DFT results

Compound, Symmetry, System, Method, Result
Ni, Fm-3m, "(001) surface, 15.8 Å film", PBE, ⟨d_NN⟩ 2.467 Å; separation of the film's two opposite outermost atomic planes 13.96 Å; shortest interatomic distance 2.441 Å
hexagonal antiperovskite Ba3NBi(10-10), -, t_film = 6.7 Å, PET-MAD-S 1.6 (machine-learned potential), surface energy 0.4 J/m^2